Rh Σ19(331) GB with F substituting for Rh at the open site / r2SCAN / segregation energy normalised per defect -2.41 eV / grain boundary excess energy -1.19 J/m2 / excess volume 0.903 angstrom / GB resistance-area product (RA) 0.5966 fΩ m²
Ru (10-11) grain boundary with substitutional S at both the loose and tight sites / PET-MAD (a learned potential) / segregation energy normalised per defect -0.912 eV / grain boundary excess energy -1.82 J/m2 / excess volume 4.04 angstrom
Σ3(112) grain boundary in Cu with O in hole 1 and O in hole 2 and O for its tight atom / PET-MAD (a learned potential) / segregation energy normalised per defect -0.969 eV / grain boundary excess energy -2.32 J/m2 / excess volume 1.77 angstrom
a Σ3(112) grain boundary in Mo with C in hole 1 and S in hole 2 and O in hole 3, in a 3-fold cell / PET-MAD (a learned potential) / segregation energy normalised per defect -0.461 eV / grain boundary excess energy -0.0205 J/m2 / excess volume 0.951 angstrom
Σ7(123) grain boundary of Mo with one O atom added in cavity no. 2 / PET-MAD (a learned potential) / segregation energy normalised per defect -2.65 eV / grain boundary excess energy -0.543 J/m2 / excess volume 0.409 angstrom
a Σ17(410) grain boundary in Mo, second form, with C in hole 1 and its tight atom taken out / PET-MAD (a learned potential) / segregation energy normalised per defect -2.07 eV / grain boundary excess energy 1.49 J/m2 / excess volume 0.266 angstrom
Cu Σ5(210) grain boundary (structure 2) with C at interstitial site 1 and O at interstitial site 2 / PET-MAD (a learned potential) / segregation energy normalised per defect -0.772 eV / grain boundary excess energy 0.192 J/m2 / excess volume 0.641 angstrom
a Σ9(221) grain boundary in Rh with Cl in hole 1 and Si in hole 2 / PET-MAD (a learned potential) / segregation energy normalised per defect -1.34 eV / excess volume 1.40 angstrom
Cu Σ5(310) grain boundary with C at interstitial site 1 / r2SCAN (relaxing) / segregation energy normalised per defect -0.619 eV / grain boundary excess energy 0.47 J/m2 / excess volume 0.418 angstrom / GB resistance-area product (RA) 0.618 fΩ m²
C-doped Ru (10-11) grain boundary (dopant at interstitial position 2, large-volume Ru site vacant, cell enlarged 2-fold) / PET-MAD (a learned potential) / segregation energy normalised per defect -0.338 eV / excess volume 0.676 angstrom
Σ3(112) grain boundary in W with P in hole 1 and S for its roomy atom and Cl for its tight atom, in a 3-fold cell / PET-MAD (a learned potential) / segregation energy normalised per defect -1.28 eV / excess volume 1.18 angstrom
Cl-decorated Σ17(530) boundary in W (interstitial position 1) / PET-MAD (a learned potential) / segregation energy normalised per defect -2.70 eV / grain boundary excess energy 0.982 J/m2 / excess volume 0.743 angstrom